Computed values

At the HSE06 hybrid DFT level, ordered Mg$_{0.25}$Hg$_{0.75}$S [R3m] (ε$_{biax}$ = +1.5% in the (11-20) plane) shows a computed E$_g$ (direct) of 0.859 eV.